First-principles data

## wurtzite AlN (P63mc), Ti on Al's site next to interstitial H, net spin 0 μB at charge +2 and 1 μB at charge +1, in a metastable form at charge +1
HISS results
remark: one charge is never the lowest (negative U); the pair isn't bound at some charges
mass-weighted lattice relaxation ΔQ between the +2 and +1 charge states: 1.13 amu^½ Å
largest atom displacement on changing charge state, +2/+1: 0.11 Å

## second intermediate in the aqueous cleavage of the Si-P bond of SiH2(OH)-PH2 (a cluster model of phosphorus-doped silicon) by OH⁻ with N(CH3)4⁺, 3 further explicit waters, etchant at 1 mol/L, its parts already together, associative path; at this point: with the bond broken and a new group on the center
ωB97M-V/SMD//B3LYP-D4 results
IAO partial charge of the central Si: 1.37 e
IAO charge on the leaving P: -0.63 e

## monoclinic HfO2 (P2_1/c), nearest-neighbor N_O–Va_O pair, first O site 4-coordinate by Hf, mean 2.20 Å, second O site 4-coordinate by Hf, mean 2.20 Å, spin-only moments 0 μB (charge -1) and 1 μB (charge -2), charge -2 in a higher-lying local minimum
hybrid DFT (HSE06) results
remark: the pair isn't bound at some charges; the host also self-traps holes; such values missed their lab check
emission FWHM at 0 K for hole capture in charge state -2: 0.47 eV

## uncovered (110) face of tantalum, band of the symmetric Ta-C stretch of CH bonded to two C and two Ta (mixed with the skeletal bend at CH bonded to two C and two Ta; the higher in wavenumber of 2 such; one mode per cell) at the reacting site after the step RuCp2 → Ru(C5H5)* + C5H5*, in-plane cell area of 1.2 nm²
r2SCAN+rVV10 results
remark: such values missed their lab check in r2SCAN+rVV10; the product may have lower forms
harmonic vibrational wavenumber ν̃: 402 cm⁻¹
harmonic freq. (deuterated, H → D): 389 cm⁻¹

## the aqueous cleavage of the Si-O bond of Si(CH3)(OH)2-OSiH3 (a cluster model of a low-k organosilicate) by water, 2 further explicit waters, in pure water, associative path
ωB97M-V/C-PCM//B3LYP-D4 results
remark: this method missed its lab check
Gibbs free energy of the reactant complex relative to the separated reactants at 25 °C: 14.1 kJ mol⁻¹
G_rel of the 1st TS (Si–O formation with 2-fold H transfer, 25 °C, separated reactants as reference): 116.9 kJ mol⁻¹
Gibbs free energy at 25 °C of adduct intermediate Int1 referenced to the infinitely separated reactants: 116.3 kJ mol⁻¹
relative Gibbs energy of the adduct INT2 (25 °C, separated reactants as zero): 58.0 kJ mol⁻¹
G_rel of TS3 (breaking Si···O bond, 3 H transfers, zero at separated reactants, 25 °C): 124.6 kJ mol⁻¹
ΔG(separated reactants → product complex) at 25 °C: 28.5 kJ mol⁻¹

## indium gallium oxide (amorphous, 1 In per 2 Ga), In atom (neighbours O at 2.10, 2.14, 2.16, 2.43 and 2.44 Å; nearest metal Ga at 2.90 Å; 3.36 Å from the defect) with the most spin in its sphere at an O vacancy holding one H (charge 0; as H on metal; the missing O was bonded to 1 In and 2 Ga; nearest metals Ga at 1.7 Å, Ga at 1.9 Å, Ga at 3.0 Å, Ga at 3.2 Å and In at 3.3 Å)
DFT (r2SCAN) results
remark: a learned potential made the glass; it may ionize in a larger cell; this form is never the stable one in HSE06
Ns↑ − Ns↓ in the atom's PAW sphere: 0.086 electrons
spin-up minus spin-down p occupancy of the atom's PAW sphere: 0.043 electrons
d contribution to the atomic spin moment inside the PAW sphere: 0.011 electrons

## gas-phase abstraction Rh(EtCp)(chd) + OH → Rh(cyclo[C(CH2CH2)CHCHCHCH])(chd) + H2O, chd: 1,3-cyclohexadiene
transition-state theory with Eckart tunneling on r2SCAN-D4//ωB97X-D3(BJ) results
remark: not checked against measurements; overstated, as the saddle lies below the reactants
log10 rate constant (cm3 molecule-1 s-1, 100 °C, high-P limit): -9.4
log10 rate constant (cm3 molecule-1 s-1, 200 °C, high-P limit): -10.0
log10 rate constant (cm3 molecule-1 s-1, 300 °C, high-P limit): -10.5
log10 rate constant (cm3 molecule-1 s-1, 400 °C, high-P limit): -10.9

## Co substituting for Al at the Σ3 (112)[1-10] symmetric tilt grain boundary in IrAl with the CsCl structure, 1 solute atom per 0.88 nm²
DFT (r2SCAN) results
remark: not checked against measurements
energy of the solute at its most stable segregation site minus that on a substitutional site in bulk IrAl: -0.12 eV